Simulation summary

Q: What does PBE0-D3(BJ)//ωB97X-D3(BJ) give for the gas-phase dissociation AlH2(tBu) → AlH(tBu) + H (remark: not checked against measurements)?
A: The bond dissociation energy at 0 K is 3.34 eV.

Task: estimate the r2SCAN-D4//ωB97X-D3(BJ) result for the gas-phase dissociation Ni(CO)2(CNMe) → Ni(CO)2 + CNMe (CNMe: methyl isocyanide) (remark: not checked against measurements).
Answer: bond dissociation energy at 0 K 1.85 eV

Task: estimate the ωB97M-V//ωB97X-D3(BJ) result for the vapor-phase elimination of atomic F from TiF2(NH2) to give TiF(NH2) (remark: not checked against measurements).
Answer: bond dissociation energy at 0 K 6.46 eV

Task: estimate the r2SCAN-D4//ωB97X-D3(BJ) result for the gas-phase dissociation Ru(allyl)I(CO)2 → Ru(allyl)I(CO) + CO (remark: not checked against measurements).
Answer: bond dissociation energy at 0 K 1.51 eV

Q: What does PBE0-D3(BJ)//ωB97X-D3(BJ) give for the vapor-phase elimination of atomic H from CH2NH2 to give NH2CH (parent molecule: aminomethyl radical) (remark: not checked against measurements)?
A: The bond dissociation energy at 0 K is 3.25 eV.

Task: estimate the B2GP-PLYP-D3(BJ)//ωB97X-D3(BJ) result for the vapor-phase elimination of atomic O from BiOF to give BiF (remark: not checked against measurements).
Answer: bond dissociation energy at 0 K 3.72 eV

Task: estimate the r2SCAN-D4//ωB97X-D3(BJ) result for the dissociation of gaseous Ru(CO)3(PH3) into Ru(CO)2(PH3) and CO (remark: not checked against measurements).
Answer: bond dissociation energy at 0 K 2.07 eV

Task: estimate the CCSD(T)//ωB97X-D3(BJ) result for the vapor-phase elimination of atomic F from CF3COF to give CF2CFO (parent molecule: trifluoroacetyl fluoride) (remark: not checked against measurements).
Answer: bond dissociation energy at 0 K 5.03 eV

Task: estimate the CCSD(T)//ωB97X-D3(BJ) result for the dissociation of gaseous GeH3(CF3) into GeH3 and CF3 (remark: not checked against measurements).
Answer: bond dissociation energy at 0 K 3.30 eV

Q: What does PBE0-D3(BJ)//ωB97X-D3(BJ) give for the vapor-phase elimination of atomic Cl from TaCl3I to give TaCl2I (remark: not checked against measurements; a ground state's spin is unsure)?
A: The bond dissociation energy at 0 K is 4.44 eV.

Task: estimate the CCSD(T)//ωB97X-D3(BJ) result for the vapor-phase elimination of atomic F from GeF(NH2)3 to give Ge(NH2)3 (remark: not checked against measurements).
Answer: bond dissociation energy at 0 K 5.72 eV

Q: What does CCSD(T)//ωB97X-D3(BJ) give for the gas-phase dissociation AlMe2(SMe) → AlMe(SMe) + CH3 (remark: not checked against measurements)?
A: The bond dissociation energy at 0 K is 3.50 eV.

Task: estimate the ωB97M-V//ωB97X-D3(BJ) result for the gas-phase dissociation PCl2(NHtBu) → PCl2 + NHtBu (remark: not checked against measurements).
Answer: bond dissociation energy at 0 K 3.35 eV

Task: estimate the B2GP-PLYP-D3(BJ)//ωB97X-D3(BJ) result for the gas-phase dissociation TiMeCl2 → TiMeCl + Cl (remark: not checked against measurements).
Answer: bond dissociation energy at 0 K 4.81 eV

Task: estimate the PBE0-D3(BJ)//ωB97X-D3(BJ) result for the gas-phase dissociation Nb(NtBu)H2 → NbH2 + NtBu (remark: not checked against measurements).
Answer: bond dissociation energy at 0 K 5.49 eV

Q: What does PBE0-D3(BJ)//ωB97X-D3(BJ) give for the dissociation of gaseous BCl2(NSi2H6) into BCl2 and NSi2H6 (remark: not checked against measurements)?
A: The bond dissociation energy at 0 K is 5.66 eV.

Q: What does r2SCAN-D4//ωB97X-D3(BJ) give for the dissociation of gaseous BF(OH) into BF and OH (remark: not checked against measurements)?
A: The bond dissociation energy at 0 K is 4.35 eV.

Q: What does ωB97M-V//ωB97X-D3(BJ) give for the gas-phase dissociation TeH(NMe2) → Te(NMe2) + H (remark: not checked against measurements)?
A: The bond dissociation energy at 0 K is 2.52 eV.

Q: What does ωB97M-V//ωB97X-D3(BJ) give for the gas-phase dissociation PdH(acac) → PdH + acac (acac: acetylacetonato) (remark: not checked against measurements)?
A: The bond dissociation energy at 0 K is 2.41 eV.

Q: What does r2SCAN-D4//ωB97X-D3(BJ) give for the vapor-phase elimination of atomic I from CF2I to give CF2 (remark: not checked against measurements)?
A: The bond dissociation energy at 0 K is 1.18 eV.

Task: estimate the CCSD(T)//ωB97X-D3(BJ) result for the vapor-phase elimination of atomic O from CF3CO to give CF3C (parent molecule: trifluoroacetyl radical) (remark: not checked against measurements).
Answer: bond dissociation energy at 0 K 7.96 eV

Task: estimate the PBE0-D3(BJ)//ωB97X-D3(BJ) result for the gas-phase dissociation BH(NH2) → B(NH2) + H (remark: not checked against measurements).
Answer: bond dissociation energy at 0 K 3.14 eV

Task: estimate the PBE0-D3(BJ)//ωB97X-D3(BJ) result for the gas-phase dissociation BMe(NEtMe) → B(NEtMe) + CH3 (remark: not checked against measurements).
Answer: bond dissociation energy at 0 K 3.14 eV

Q: What does CCSD(T)//ωB97X-D3(BJ) give for the gas-phase dissociation Mo(NtBu) → Mo + NtBu (remark: not checked against measurements; some of this molecule's thresholds have a large triples correction; a ground state's spin is unsure; spin-contaminated)?
A: The bond dissociation energy at 0 K is 3.75 eV.